DFT results

Q: What does hybrid DFT (HSE06) give for the Sc_Hf–Ta_Hf pair in ferroelectric orthorhombic HfO₂ (charge +1, spin 1/2, about C1 symmetry, nucleus: Sc with 7 O at 2.10 to 2.30 Å, part of the defect, 2.15 Å from the atom with the most spin) (remark: the electron may be partly the host's own)?
A: The site spin magnetisation (Voronoi-cell integration) is -0.011 electrons, the l = 0 projected spin population in the atom's PAW sphere is -0.002 electrons, the p-orbital spin population in the atom's PAW sphere is -0.002 electrons and the integrated d spin density inside the atomic PAW sphere is -0.011 electrons.

Q: What does r2SCAN on HSE06 geometries give for Ir_Si in 3C-SiC (F4̄3m) (3C polytype, charge 0, spin 1/2, about Cs symmetry, nucleus: Si with 4 C at 1.88 to 1.91 Å, 3.1 Å from the atom with the most spin) (remark: probably depends on the cell's size)?
A: The site spin magnetisation (Voronoi-cell integration) is 0.008 electrons.